DFT results

Compound; Symmetry; Case; Method; Remark; Result
greenockite (cadmium(II) sulfide); -; W in an interstitial position (W(i)), with the pure elements as reservoirs; HSE06; "a lower state may be missing; a hybrid suits this metal reservoir poorly; not checked against measurements"; "formation energy for EF in the middle of the band gap 3.77 eV; favoured charge state with the Fermi energy at the middle of the band gap 3 e; formation energy in the +3 charge state with the Fermi level at the valence band maximum 0.43 eV; formation energy in the +1 charge state with the Fermi level at the valence band maximum 3.69 eV"
rhombohedral yttrium oxide fluoride; R-3m; N replacing F (N(F)), with the pure elements as reservoirs; r2SCAN with HSE06 band edges; not checked against measurements; "formation energy for EF in the middle of the band gap 7.74 eV; favoured charge state with the Fermi energy at the middle of the band gap -2 e"
zinc-blende GeSi; F-43m; Rh on Ge's site, with the pure elements as reservoirs; rev-vdW-DF2 with HSE06 band edges; not checked against measurements; "formation energy for EF in the middle of the band gap 0.36 eV; favoured charge state with the Fermi energy at the middle of the band gap 0.00 e"
InAl7N8; Cm; Ge on In's site, an ordered alloy, with the pure elements as reservoirs; HSE06; not checked against measurements; "formation energy for EF in the middle of the band gap -1.43 eV; favoured charge state with the Fermi energy at the middle of the band gap 1 e; formation energy in the +1 charge state with the Fermi level at the valence band maximum -3.70 eV"